Calculated properties

Crystal; Space group; Functional; Poisson's ratio ν_H in the Hill approximation; v_L (polycrystal) [km s⁻¹]; Aggregate shear-wave velocity V_S [km s⁻¹]; Elastic Debye temperature θ_D [K]
RhIrRuW; Pmmm; DFT (PBEsol); 0.242; 6.116; 3.569; 488.9